Simulation summary

## titanium tin telluride (Ti8Sn2Te) (C2/m)
r2SCAN results
resistivity times mean free path along worst axis: 83.1 ×10⁻¹⁶ Ω m²

## Ca2Cu3InGa4 intermetallic (P-4m2)
r2SCAN results
permittivity at 633 nm (ε1): -11
permittivity at 633 nm (ε2): 17

## GeSi (P-3m1)
r2SCAN results
formation energy: 0.03 eV/atom

## PtSnP (P21/c)
r2SCAN results
interband ε2 (0.5 eV): 3.1
interband ε2 (0.75 eV): 7.0
interband ε2 (1 eV): 12
interband ε2 (1.25 eV): 18
interband ε2 (1.5 eV): 16
interband ε2 (2 eV): 17

## As4Te3 (R-3m)
r2SCAN+rVV10 results
mean Bader basin volume (As): 21.8 Å³
mean Bader basin volume (Te): 31.7 Å³

## C4H14O6P2Sn (P21/c), Sn-119 Mossbauer data
r2SCAN+rVV10 results
isomer shift against CaSnO3 or SnO2 (Sn): 1.31 mm/s
quadrupole splitting (Sn): 4.81 mm/s
field gradient Vzz (Sn): -58.0 ×10²¹ V/m²
field gradient's asymmetry (Sn): 0.03

## Y3Au4Al4 intermetallic (Immm)
r2SCAN results
mean Bader charge (Y): 1.72 e
mean Bader charge (Au): -2.21 e
mean Bader charge (Al): 0.92 e

## Ba3Pd4Sn2 intermetallic (C2/m)
r2SCAN results
interband ε2 (3 eV): 8.5
interband ε2 (5 eV): 4.5

## La2Rh4Ge3 (Cmce)
r2SCAN results
nearest neighbours (Rh–Ge): 2.50 Å
nearest neighbours (La–Rh): 2.86 Å

## Cl8CrH2Tl (P-1)
r2SCAN+U+rVV10 shifted to the HSE06 gap results
onset of direct absorption at 1 per μm: 3.49 eV
calculated onset above band gap: 0.21 eV
onset of direct absorption at 10 per μm: 3.88 eV
direct absorption at 589 nm: 0.00 per μm
efficiency of an ideal solar cell 0.5 μm thick by direct absorption: 1.4 %

## potassium strontium lanthanum bromide (KSrLaBr6) (P-31c)
r2SCAN+rVV10 results
hole mass (in the ab plane): 12 m_e
hole mass (along c): 1.6 m_e

## In8Ga intermetallic (I4/mmm)
r2SCAN results
interband ε2 (3 eV): 4.4
interband ε2 (5 eV): 0.91

## NaPS4Tl2 (I-42m)
r2SCAN+rVV10 results
calculated least direct gap with spin-orbit coupling: 1.46 eV

## Ce4Cl2OS4 (Cmc21)
r2SCAN results
other spins edge below the valence band top: 1.61 eV
other spins edge above the conduction band bottom: 0.69 eV

## CuC6O6S2F4·6H2O (P-1)
r2SCAN+rVV10 results
site moments (Cu): 0.76 μB

## B2Mg2Rh5Sb (P4/mbm)
r2SCAN results
states at Fermi level with spin-orbit coupling: 0.36 per eV per atom

## chromium indium gallium carbide (Cr4InGaC2) (P-6m2)
r2SCAN results
remark: metallic, and in good metals electrons carry most of the heat
bulk over shear modulus: 1.39
longitudinal sound speed: 5.89 km/s
transverse sound speed: 3.57 km/s
mean sound speed: 3.95 km/s
Debye temperature: 504 K
minimum lattice thermal conductivity: 1.3 W/(m K)

## LaMgNO (Pca21)
r2SCAN shifted to the HSE06 gap results
refractive index at 589 nm (along a): 2.43
refractive index at 589 nm (along b): 2.28
refractive index at 589 nm (along c): 2.38

## CuK5O2Po (P4/mmm)
r2SCAN shifted to the HSE06 gap + SOC results
refractive index at long wavelengths: 1.85
electronic permittivity: 3.43
refractive index at 589 nm: 1.96
birefringence at long wavelengths: 0.060
birefringence at 589 nm: 0.092
onset of direct absorption at 1 per μm: 2.71 eV

## Sr4NiRuO8 (Cmmm)
r2SCAN+U results
states at the Fermi level: 0.079 per eV per atom

## LaAu11Zn (C2/m)
r2SCAN results
electrons per atom (filled shells, La 5d): 2.1
band centre from the Fermi level (filled shells, La 5d): -3.50 eV
electrons per atom (filled shells, La 4f): 0.2
band centre from the Fermi level (filled shells, La 4f): -2.56 eV
electrons per atom (filled shells, Au 5d): 9.7
band centre from the Fermi level (filled shells, Au 5d): -4.50 eV

## Ba4LaTa3O12 (Im-3m)
r2SCAN results
mean Bader charge (Ba): 1.57 e
mean Bader charge (La): 1.99 e
mean Bader charge (Ta): 2.75 e
mean Bader charge (O): -1.38 e

## C18H9BO3 (C2/c)
r2SCAN+rVV10 results
energy above hull: 332 meV/atom
cohesive energy: 5.73 eV/atom
density: 1.62 g/cm³

## C8H7IO2Ru (P-1)
r2SCAN+rVV10 results
distance to the next valence band: 0.05 eV